{"formula": "amorphous In-Ga-Zn oxide (In:Ga:Zn = 3:2:1)", "case": "O atom (neighbours Ga at 1.88 Å (which has 4 O), In at 2.22 Å (6 O), In at 2.23 Å (6 O), In at 2.35 Å (6 O)), defect-free, quenched sample 1, 1 eV broadening, energy scale calibrated to ZnO's measured peak", "xc": "r²SCAN with half a core hole", "remark": "not checked against measurements; a learned potential made the glass", "oxygen K-edge photoabsorption cross section at peak 1 of 2 [Mb]": 1.25, "O K-edge XANES peak height (absolute cross section, 2nd of 2 peaks) [Mb]": 0.93}
{"formula": "zeta-niobium pentoxide", "case": "interstitial F atom (F_i), growth conditions chosen to minimise the dopant's formation energy, F chemical potential -2.84 eV referenced to the element", "xc": "r²SCAN with HSE06 band edges", "remark": "a lower state may be missing; the guest may have taken a host atom's site; not checked against measurements", "charge-state +4 formation energy (EF at the VB maximum) [eV]": -3.57, "charge-state +3 formation energy (EF at the VB maximum) [eV]": -2.41, "charge-state +2 formation energy (EF at the VB maximum) [eV]": -1.25, "charge-state +1 formation energy (EF at the VB maximum) [eV]": 0.70, "defect formation energy at mid-gap [eV]": 2.73}
{"formula": "the reaction ZrCp2Cl2* + Al(CH3)2* → ZrCp2Cl* + Al(CH3)2Cl* on Al-terminated D023-ZrAl3(110)", "xc": "harmonic transition-state theory on rev-vdW-DF2", "remark": "this method missed its lab check on barriers; only an estimate, as no saddle converged", "log10(kf/s⁻¹) at 200 °C, per site at unit coverages": 7.1, "log10(kf/s⁻¹) at 300 °C, per site at unit coverages": 8.1, "log10(kf/s⁻¹) at 400 °C, per site at unit coverages": 8.7, "log10 of the reverse reaction rate per site in s⁻¹ at unit coverages and 300 °C": 3.6}
{"formula": "ScN (scandium nitride)", "sg": "Fm-3m, cubic", "case": "(211) slab, 15.6 Å slab model cleaved along a stepped path, 6.36 Å by 7.79 Å cell, N atom 0.89 Å deeper than the atom nearest the vacuum", "xc": "DFT (r2SCAN)", "remark": "may depend on the slab's thickness", "Bader effective charge Q [e]": -1.74, "closest N-Sc contact [Å]": 1.96}
{"formula": "hydroxylated α-Al2O3(0001) surface with 15.3 bridging OH groups per nm²", "case": "band of the bend of CH bonded to two C and Ru (mixed with the C-C stretch of CH bonded to two C and Ru; the 3rd highest in wavenumber of 5 such; 2 modes per cell) at the reacting site after the step O-H* + RuCp2 → O-Ru(C5H5)* + CpH, cell covering 1.4 square nanometres", "xc": "DFT (PBEsol)", "remark": "not checked against measurements; the product may have lower forms", "surface-normal component of the infrared intensity per cell [km/mol]": 0.2}
{"formula": "chlorine-doped α-Ga2O3 (R-3c), 4.17% O-site substitution, 2.6×10²¹ cm⁻³", "case": "periodically doped with neutral impurities, r2SCAN cell parameters from before doping, excluding SOC", "xc": "DFT (r2SCAN)", "remark": "the same calculation in HSE06 missed its lab check", "c-axis electron conductivity mass of the pristine host under equivalent rigid-band n-type doping [m_0]": 0.563, "optical effective mass perpendicular to the c axis (undoped host, rigid bands, same electron concentration) [m_0]": 0.526}
{"formula": "4H-silicon carbide", "sg": "P63mc, hexagonal", "case": "interstitial Au atom (Au_i), 4H, q = -1, Si site (4 × C at 1.88–1.89 Å)", "xc": "DFT (r2SCAN)", "remark": "such values missed their lab check; the frozen core may make Si's shifts 10 to 20% too large", "average initial-state Si 2p core-level shift (CLS, binding-energy scale) from pristine bulk for 2 atoms in the shell 3.7 Å from the defect center, lower in value of the shell's 2 environments [eV]": -0.59, "initial-state Si 2p core-level shift (CLS, binding-energy scale) from pristine bulk for one atom in the shell 3.7 Å from the defect center, higher in value of the shell's 2 site classes [eV]": -0.53}
{"formula": "GaAs (gallium arsenide)", "sg": "F-43m, cubic", "case": "substitutional Ge on the As site at the As core of a Lomer dislocation, Burgers vector 1/2⟨110⟩, line along ⟨110⟩, glide plane (001), core structure: 5/7 ring, one defect per 16.0 Å of line", "xc": "DFT (r2SCAN)", "remark": "this method missed its lab check in Si; the clean dislocation would itself be charged; includes the potential of a charged line, which depends on the cell; the crystal between the cell's cores is strongly sheared", "Eb to the dislocation (q = -1, Eb > 0 attractive) [eV]": 0.74}
{"formula": "the reaction SiHCl3* → SiHCl2* + Cl* on Si-terminated Mo3Si(110) precovered with 3.0 CO per nm²", "case": "1.35 nm² cell", "xc": "harmonic transition-state theory on rev-vdW-DF2", "remark": "this method missed its lab check on clean surfaces' barriers; any barrier to entering the layer is left out; DFT didn't follow the whole path", "log10 of the probability of reaction per impinging gas molecule at 300 °C, provided the layer does not block it": -0.4}
{"formula": "GaP (gallium phosphide)", "case": "substitutional Pt on the Ga site (PtGa)", "xc": "DD-RSH-CAM", "maximum stable charge state, q_max [e]": 1}
{"formula": "hydroxylated monoclinic HfO2(-111) surface carrying 2.3 terminal and 2.3 bridging OH per nm², modified by Br substitution of OH at 0.8 per nm²", "case": "recoil ejection of Hf from the surface, kick along the outward normal to the Hf atom, which has 6 Hf-O and 1 Hf-Br bonds to the surface and lies 2.12 Å below the highest atom, 1.31 nm² cell at 0 K, one trajectory after a recoil of 22.12 eV, the departing fragment being the kicked atoms with any ligands that hung on them, less any that have broken away", "xc": "r²SCAN molecular dynamics", "sphere-projected magnetic moment of the leaving fragment at 11.8 fs [Bohr magnetons]": 0.00, "sphere-projected magnetic moment of the leaving fragment at 22.3 fs [Bohr magnetons]": 0.00, "sphere-projected magnetic moment of the leaving fragment at 34.3 fs [Bohr magnetons]": 0.00, "sphere-projected magnetic moment of the leaving fragment at 49.3 fs [Bohr magnetons]": 0.00, "sphere-projected magnetic moment of the leaving fragment at 67.3 fs [Bohr magnetons]": 0.00, "sphere-projected magnetic moment of the leaving fragment at 94.3 fs [Bohr magnetons]": 0.00}
{"formula": "near-interface oxygen interstitial in HfO2/SiO2/strained Si0.75Ge0.25(001) (lattice-matched in plane to Si)", "case": "0.0 Å into the Si0.75Ge0.25 from interface 1, the upper (001) face of Si0.75Ge0.25 against SiO2, bonded to 2 Si at charge 0, bonded to 2 Si at charge -2", "xc": "DFT (r2SCAN)", "remark": "one site in one model; one charge is only metastable; its rebonding leaves an atom further out short of a bond; the defect moves or rebonds away from this site; not converged with the cell's size; the same calculation in HSE06 missed its lab check", "Fermi level position above the Si0.75Ge0.25 VBM where the stable charge state changes between 0 and -1 [eV]": 2.63, "Fermi level position above the Si0.75Ge0.25 VBM where the stable charge state changes between 0 and -2 [eV]": 1.70}
{"formula": "In–As bond oxidation in InCl2(H2O)-AsH2 (InAs cluster model) by aqueous H2O2", "case": "stepwise oxidative pathway, 1 M etchant, 3 added explicit waters", "xc": "ωB97M-V/C-PCM//B3LYP-D4", "remark": "this method missed its lab check; includes the metal's uptake of water; the metal may hold too few waters", "Gibbs energy of the intermediate relative to the separated reactants (with the bond whole and no new group other than water on the metal after the oxidant has split, 25 °C) [kJ/mol]": -260.7}
{"formula": "bare Ni(111)", "case": "ordered monolayer of the amine C18H39N (R-NH2 → RNH2*, R = octadecyl)", "xc": "rev-vdW-DF2", "remark": "this kind of calculation missed its lab check", "grafting density σ with minimum energy per molecule (σ = 3.85, 4.81 or 5.5) [molecules/nm²]": 3.85}
{"formula": "the aqueous cleavage of the Ga-Sb bond of Ga(OH)2(H2O)-SbH2 (a cluster model of GaSb) by HBr", "case": "3 further explicit waters, etchant at 1 mol/L, its parts already together, a path on which the metal first binds the new group", "xc": "PBE0-D3(BJ)/SMD//B3LYP-D4", "remark": "this method missed its lab check; the metal has fewer neighbors than in many solids, so may react far more easily than its film; the metal may hold too few waters; ωB97M-V's barriers on metals are below measured ones", "Gibbs free energy of activation ΔG‡ at 25 °C for the greatest climb from the reactants or any previously reached minimum [kJ mol⁻¹]": 100.1, "per-bond log10 TST rate (rate in s⁻¹) for 1 M preassociated etchant at T = 25 °C": -4.8}
{"formula": "Ga3AlP4", "sg": "P-43m, cubic", "case": "substitutional Nb on the Al site (NbAl), atomically ordered alloy", "xc": "hybrid DFT (HSE06)", "zero-phonon line (ZPL) for electron capture at q = +1 [eV]": 1.62, "relaxation energy for electron capture in charge state +1 [eV]": 0.14, "average phonon energy for electron capture in charge state +1 [meV]": 38, "Huang–Rhys factor (lower bound) for electron capture in the +1 charge state": 3.6, "configuration-coordinate crossing-point barrier for electron capture by the +1 charge state [eV]": 4.01, "peak emission energy Eem for electron capture at charge +1 (if radiative) [eV]": 1.48}